Simulation summary

* tetragonal ZrRuOsSi(1 0 0) surface [P4/nmm]: DFT (r2SCAN) surface energy 2.2 J/m2
* trigonal ordered AgMg2.5Cd1.5I9(03-32) surface [P321]: r²SCAN+rVV10 surface energy 0.2 J/m2
* tetragonal Co4PtGa5(2 1 0) surface [P4/m]: DFT (r2SCAN) surface energy 1.5 J/m2
* Re2IrAl2 [I4/mmm], (110) surface: DFT (PBEsol) surface energy 2.6 J/m2
* cubic BaZrO3(11-20) surface [Pm-3m]: DFT (r2SCAN) surface energy 1.3 J/m2
* LiGaSi5As6 [P31m], (11-23) surface: DFT (r2SCAN) surface energy 0.5 J/m2
* rhombohedral YTh4N5(10-14) surface [R-3m]: DFT (r2SCAN) surface energy 1.4 J/m2
* WTc3 [P42/mmc], (112) surface: DFT (r2SCAN) surface energy 3.0 J/m2